{"formula": "Al2SbAs", "sg": "P-4m2", "xc": "HSE06@PBE", "theoretical Eg [eV]": 1.29}
{"formula": "InGaSTe", "sg": "Pmn2_1", "xc": "MACE-MPA-0+D3(BJ) (machine-learned potential)", "cell volume per atom [Å3/atom]": 25.2}
{"formula": "A-La2O3 (0001) surface", "case": "film thickness 12.1 Å", "experimental value": "La2O3 (C-form, Ia-3): optical gap = 5.6 eV (film, onset of strong absorption, UV absorption edge)", "xc": "HSE06@PBE", "theoretical direct gap Eg,dir [eV]": 5.829}
{"formula": "intermetallic MgCd", "sg": "P3m1", "xc": "GGA-PBE", "lattice parameter along the a axis [Å]": 3.228, "lattice constant c [Å]": 14.87}
{"formula": "Ca2F3Cl", "sg": "R3m", "xc": "PET-MAD-S 1.6 (machine-learned potential)", "Voigt–Reuss–Hill shear modulus [GPa]": 25.58, "VRH Young's modulus [GPa]": 65.97, "c11 [GPa]": 98.47, "c12 [GPa]": 37.81, "c13 [GPa]": 34.25, "c33 [GPa]": 68.91}
{"formula": "rutile TiO2", "sg": "P4_2/mnm", "experimental value": "smallest direct gap = 3.2 eV (rutile)", "xc": "r²SCAN", "theoretical direct gap Eg,dir [eV]": 2.220}
{"formula": "K4SrSe2F2", "sg": "P4/mmm", "case": "antimony-for-selenium substitution (Sb_Se) (4-fold site), doped with 12.5% antimony", "xc": "B3LYP", "theoretical ε(lowest unoccupied) − ε(highest occupied) [eV]": 1.577, "net spin magnetic moment per cell [μB]": 1, "highest spin moment of any atom [μB]": 0.309}
{"formula": "ZrSnS2Te2", "case": "sheet", "xc": "GGA-PBEsol", "near-Fermi-level density of states (DOS, window half-width ≈ 0.4 eV) [states/eV per atom]": 0.298}
{"formula": "Hg2SO4", "sg": "P2/c", "case": "neutral missing sulfur atom (v_S), 28-site supercell", "xc": "r2SCAN+D4", "theoretical maximum gap around the Fermi energy [eV]": 1.212, "theoretical ε(lowest unoccupied) − ε(highest occupied) [eV]": 0.866}
{"formula": "MnP-type WP", "case": "neutral missing tungsten atom (v_W), 32-site supercell", "xc": "GGA-PBE", "average nearest-neighbor outward relaxation at the defect site [Å]": -0.095, "maximum host-atom displacement [Å]": 0.163}
{"formula": "Ga3SbAs2", "sg": "P3m1", "case": "lead-for-gallium substitution (Pb_Ga) (next to 3 As and 1 Sb), doped with 8.33% lead", "xc": "HSEsol", "remark": "doubtful", "net spin magnetic moment per cell [μB]": 0.000, "highest spin moment of any atom [μB]": 0.000}
{"formula": "TiAlO3 (titanium aluminum oxide)", "sg": "R3c", "case": "(11-20) surface, film thickness 9.8 Å", "xc": "DFT-LDA", "average nearest-neighbor distance [Å]": 1.852, "vertical distance between the film's topmost and bottommost nuclei [Å]": 9.082, "minimum interatomic distance [Å]": 1.772}
{"formula": "Al5AsSb4", "sg": "R3m", "case": "(11-20) surface, 8.6 Å film", "xc": "PBE+D3(BJ)", "CBM depth below vacuum [eV]": 4.01}
{"formula": "MgZn4S5 (magnesium zinc sulfide)", "sg": "Imm2", "case": "(100) surface, film thickness 5.7 Å", "xc": "GGA-PBEsol", "theoretical direct gap Eg,dir [eV]": 2.598}
{"formula": "HfTaSi (hafnium tantalum silicide)", "sg": "Amm2", "case": "(010) surface, film thickness 3.5 Å", "xc": "GGA-PBEsol", "E_vac − EF [eV]": 3.93}
{"formula": "TiMoS2Se2", "sg": "P-6m2", "case": "antimony-for-titanium substitution (Sb_Ti), 1/4 substitution", "xc": "PBE+D3(BJ)", "energy of substitution [eV]": 4.23}
{"formula": "ZnGe2O5", "sg": "Cmcm", "xc": "r²SCAN", "bulk modulus K [GPa]": 199}
{"formula": "Li6VPO8", "sg": "Pm", "xc": "PET-OMat-S (machine-learned potential)", "bulk modulus K [GPa]": 66}
{"formula": "WRuN (tungsten ruthenium nitride)", "sg": "P4/nmm", "xc": "GGA-PBEsol", "remark": "without LO-TO splitting", "maximum zone-center phonon frequency (no LO-TO splitting) [cm^-1]": 641}
{"formula": "SrSnS3 (strontium tin sulfide)", "sg": "Pnma", "case": "(010) surface, film thickness 5.8 Å", "xc": "GGA-PBEsol", "CBM depth below vacuum [eV]": 4.52}
{"formula": "intermetallic Mo3Re", "sg": "P4/mmm", "case": "tantalum-for-molybdenum substitution (Ta_Mo) (next to 8 Mo), doped with 16.7% tantalum", "xc": "DFT-LDA", "near-Fermi-level density of states (DOS, window half-width ≈ 0.4 eV) [states/eV per atom]": 0.736}
{"formula": "Sb2SeTe2", "sg": "R3m", "case": "nanosheet, number of layers: 1", "xc": "PBE+D3", "remark": "doubtful: it includes the strain energy of another functional's geometry", "ΔHf [eV atom⁻¹]": -0.09}
{"formula": "Ti3TaNi2Al6", "sg": "P2/m", "case": "(100) surface, 20.2 Å film", "xc": "GGA-PBEsol", "near-Fermi-level density of states (DOS, window half-width ≈ 0.2 eV) [states/eV per atom]": 0.722}
{"formula": "GeSi2N4 (010) surface", "sg": "P2_1/m", "case": "film thickness 7.4 Å", "xc": "r2SCAN+D3(BJ)", "remark": "doubtful: it includes the strain energy of another functional's geometry", "surface energy [J/m^2]": 2.92}
{"formula": "lautite (CuAsS)", "sg": "Pnma", "case": "(001) surface, film thickness 8.0 Å", "xc": "DFT-LDA", "near-Fermi-level density of states (DOS, window half-width ≈ 0.2 eV) [states/eV per atom]": 0.541}
{"formula": "MgZn2O3 (magnesium zinc oxide)", "sg": "P3m1", "case": "neutral hydrogen interstitial defect (H_i), 36-site supercell", "xc": "GGA-PBE", "maximum host-atom displacement [Å]": 0.803}
{"formula": "ScAlO3 (scandium aluminum oxide)", "sg": "R3c", "xc": "GGA-PBEsol", "remark": "doubtful: it includes the strain energy of another functional's geometry", "ΔHf [eV atom⁻¹]": -3.30}
{"formula": "ZrN (zirconium nitride)", "sg": "P6_3/mmc", "xc": "GGA-PBE", "near-Fermi-level density of states (DOS, window half-width ≈ 0.2 eV) [states/eV per atom]": 0.264, "average Fermi velocity [10⁵ m/s]": 4.676}
{"formula": "In2GaAlS6 (indium gallium aluminum sulfide)", "sg": "R3", "case": "scandium-for-indium substitution (Sc_In) (site 1 of 2), 1/6 substitution", "xc": "GGA-PBE", "remark": "doubtful", "theoretical maximum gap around the Fermi energy [eV]": 1.308, "theoretical ε(lowest unoccupied) − ε(highest occupied) [eV]": 1.308}
{"formula": "Cu2FeSnS4", "sg": "Fmm2", "case": "Ga substituting for Sn, 1 in 4", "xc": "GGA-PBEsol", "lattice parameter along the a axis [Å]": 7.554, "cell length b [Å]": 7.529, "lattice constant c [Å]": 10.51, "mean dopant–neighbour distance over the 4 closest atoms [Å]": 2.311, "change in average atomic volume [%]": -1.578}
{"formula": "Ga2Al3As5 (gallium aluminum arsenide)", "sg": "Cm", "case": "silicon-for-gallium substitution (Si_Ga) (site 2 of 2), 1/6 substitution", "xc": "PET-OMAD-S (machine-learned potential)", "energy of substitution [eV]": 0.75}
{"formula": "Sr3CrN3 (strontium chromium nitride)", "sg": "P6_3/m", "case": "(0001) surface, film thickness 7.9 Å", "xc": "r²SCAN", "remark": "doubtful", "near-Fermi-level density of states (DOS, window half-width ≈ 0.2 eV) [states/eV per atom]": 0.274}